Calculated properties

We ran r2SCAN+rVV10 on orthorhombic Hg3IBr5 (Cmc21) and found that its ΔEf is -0.5 eV per atom.

When tetragonal Na2CuTaSe4 (P-42m) is calculated with HSE, the ΔEf is -1.0 eV per atom.

When Ag9Te (P3) (no spin) is calculated with r2SCAN+rVV10, the ΔEf is 0.0 eV per atom.

When monoclinic phosphorus(III) chloride (P21) is calculated with r2SCAN+D4, the ΔEf is -0.9 eV per atom.

When orthorhombic magnesium metasilicate (Pna21) is calculated with r2SCAN0, the ΔEf is -3.1 eV per atom. In the lab, MgSiO3 (enstatite, Pbca) shows a formation enthalpy of -1548.9 kJ/mol (298 K).

We ran r2SCAN+U on MnVO3(AsO4) (P1) and found that its ΔEf is -1.8 eV per atom.

We ran r²SCAN on rhombohedral MnHfO3 (R-3) and found that its ΔEf is -3.0 eV per atom.

When tetragonal Ag4PbCu2O8 (I4/mmm) is calculated with r²SCAN, the ΔEf is -0.5 eV per atom.

When Na3Cu3Mn2O10 (Cm) is calculated with r2SCAN+U, the ΔEf is -1.5 eV per atom.

When cubic Re6Co16Si7 (Fm-3m) is calculated with r²SCAN, the ΔEf is -0.2 eV per atom.

We ran r²SCAN on monoclinic Ca4Cd2AsP3 (Cm) and found that its ΔEf is -1.1 eV per atom.

When orthorhombic HfOs2B2 (Fddd) is calculated with r²SCAN, the ΔEf is -0.3 eV per atom.